First-principles data

With r2SCAN ΔSCF on r2SCAN+rVV10 geometries, we obtain for a C atom (in C6H15O6Si; bonded to H, 2 O and C) of the adsorbed product of the step O-Si(OEt)3* + O3 → O-Si(OEt)2(OCHMe-OOOH)* (earlier: Si(OEt)4 binds at O-H and loses OEt as EtOH) on hydroxylated α-cristobalite SiO₂(101) (single silanols, 4.9 OH/nm²) (coverage 0.61 per nm²) (remark: not checked against measurements; the product may have lower forms) a C 1s CLS relative to the free Si(OEt)4 molecule, C bound to 2 H, O and C of 2.13 eV, an initial-state part of the C 1s shift (relative to C bonded to 2 H, O and C in gaseous Si(OEt)4) of 2.82 eV and a final-state (screening) part of the C 1s shift (relative to C bonded to 2 H, O and C in gaseous Si(OEt)4) of -0.69 eV.

Calculations on a C atom (bonded to 3 H and N; C-N 1.45 Å; one of 9 alike) of intact adsorbed Ta(NMe2)5 on pristine monoclinic HfO₂(1̄11) (coverage 0.76 per nm²) with r2SCAN ΔSCF on r2SCAN+rVV10 geometries (remark: not checked against measurements; partly dissociated, with a bond stretched by over 18%) yield a shift of the C 1s binding energy relative to C bonded to 3 H and N in gaseous Ta(NMe2)5 of 0.13 eV, an initial-state part of the C 1s shift (relative to C bonded to 3 H and N in gaseous Ta(NMe2)5) of 1.04 eV and a final-state (screening) part of the C 1s shift (relative to C bonded to 3 H and N in gaseous Ta(NMe2)5) of -0.91 eV.